According to r2SCAN-L, MgSc2CSn (space group P2/m, monoclinic) has a density of states within about 0.4 eV of the Fermi level of 0.177 states/eV per atom.